O2Ru (P4_2/mnm, no. 136), C bound to the Ru vacancy, nearest neighbors of C: 3 O; RPBE on rescaled r2SCAN geometries (remark: not checked against measurements; run without spin, though r2SCAN would give the crystal moments); ZPE-uncorrected E_bind(C_i–vacancy) with attraction taken as positive: 3.69 eV; C–vacancy binding energy (relative to interstitial C, positive for attraction, with r2SCAN ZPE correction): 3.67 eV
Si3Ti5 (P6_3/mcm, no. 193), C bound to the Si vacancy, nearest neighbors of C: 6 Ti; DFT-r2SCAN (remark: not checked against measurements); ZPE-uncorrected E_bind(C_i–vacancy) with attraction taken as positive: 0.28 eV; interstitial C–vacancy binding energy including zero-point energy (positive = attractive): 0.28 eV
Mo3Si (Pm-3n), C trapped at a vacancy of Mo, C next to 1 Si and 5 Mo; RPBE on rescaled r2SCAN geometries (remark: not checked against measurements); ZPE-uncorrected E_bind(C_i–vacancy) with attraction taken as positive: 2.11 eV; C–vacancy binding energy (relative to interstitial C, positive for attraction, with r2SCAN ZPE correction): 2.15 eV